DFT-PBEsol predicts that rhombohedral AsBiCuRb5 (R3m) has a hole effective mass (harmonic mean over directions) of 1.071 m_0.